First-principles data

Compound; Space group; Case; Theory; Distance from potassium to the furthest atom in its first coordination sphere [Å]
KC2N2I; C2/m; -1% uniaxial strain along [010]; r2SCAN meta-GGA; 2.903